DFT results

nickel(II) metavanadate (NiV<sub>2</sub>O<sub>6</sub>) [No. 2]
functional: r2SCAN+U
elastic constant C<sub>45</sub>: -14.0 GPa
elastic constant C<sub>46</sub>: 7.0 GPa
elastic constant C<sub>56</sub>: -3.8 GPa